HSE06 gives Hf4NiGe (space group No. 97) (remark: doubtful: it includes the strain energy of another functional's geometry) a ΔHf of -0.5 eV/atom.
MACE-MPA-0 (machine-learned potential) predicts that Rh3NiAl4 (space group No. 123) has a cell volume per atom of 13 Å3/atom.
HSE06 gives Hf4AgN2S (space group No. 187) a ΔHf of -1.2 eV/atom.
N12 gives La4PAsSb2 (space group No. 10) a mean density of states in a window of roughly ±0.2 eV centred on EF of 0.168 states/eV per atom.
MS-PBEl predicts that ScAg5Si (space group No. 123) (in the unit cell of ScPt5Si) has a mean density of states in a window of roughly ±0.2 eV centred on EF of 0.493 states/eV per atom.
HSE06 predicts that Al4P3Sb (space group I-42m) has a calculated direct gap Eg,dir of 1.836 eV.
r2SCAN gives Zr3NiAgCuAl3 (space group P-6) (remark: doubtful) a ρph(300 K) in the ab plane of 235.4 uOhm cm, a c-axis electron-phonon resistivity at 300 K of 45.42 uOhm cm, an e-ph coupling constant of 0.395 and an electron mean free path at 300 K of 3.634 nm.
PBEsol gives HfMoSn2S8 (space group No. 12) (at a pressure of 0.5 GPa) (remark: without LO-TO splitting) a highest-frequency Γ mode without LO–TO splitting of 338 cm⁻¹.
HSE06 predicts that LiYSe2 (space group No. 123) (in the unit cell of LiYS2) has a calculated band gap Eg of 0.7 eV.
r2SCAN predicts that eta-AuSn4 (space group No. 68) (+1.6% (010) biaxial strain, out-of-plane dimension fixed) (remark: without LO-TO splitting) has a highest-frequency Γ mode without LO–TO splitting of 124 cm⁻¹.
HSE06 predicts that Hg3BiClI2 (space group No. 6) has a cell volume per atom of 39 Å3/atom.
rVV10 gives SiHF3 (space group Cmc21) (at 6 GPa) a min. optical phonon freq. at Γ (imag. as negative) of 85.71 cm⁻¹.
PET-OMat-S (machine-learned potential) gives Rh5Co (space group No. 123) (at a pressure of 6 GPa) a max. Γ phonon freq. (computed cell) of 262.9 cm⁻¹.
DD-PBE0 gives Ba2Sc2Ag2Te5Se (space group No. 38) a calculated band gap Eg of 1.0 eV.
PET-OMAD-S (machine-learned potential) gives Cd2HgZnS4 (space group No. 115) (remark: without LO-TO splitting) a highest-frequency Γ mode without LO–TO splitting of 295 cm⁻¹.
PBEsol gives Rb2SnHg2Te4 (space group No. 12) (remark: doubtful) a low-frequency dielectric constant of 33.